DFT results

* gas-phase formation of Pt(CH₃O)₂F₄ and HF from Pt(CH₃O)F₅ and CH₃OH by protonolysis: ωB97X-D3(BJ) (remark: a species has a lower, rearranged form) length of the first reactant's platinum–fluorine bond undergoing reaction 1.86 Å, Mayer's bond order for the reacting platinum-fluorine bond in the first-listed reactant 0.87, Hirshfeld charge q_Pt in reactant 1 0.91 e
* exchange reaction PtF₆(g) + BCl₃(g) → PtClF₅(g) + BCl₂F(g): ωB97X-D3(BJ) length of the first reactant's platinum–fluorine bond undergoing reaction 1.82 Å, Mayer's bond order for the reacting platinum-fluorine bond in the first-listed reactant 0.93, Hirshfeld charge q_Pt in reactant 1 1.05 e, length of the boron–chlorine bond that reacts in the second reactant 1.74 Å, Mayer bond order of the reacting B-Cl bond in the second reactant 1.33, B Hirshfeld charge (reactant 2) 0.16 e